Computed values

* CoRh2Pt (#119): r2SCAN meta-GGA E_f 0.0 eV per atom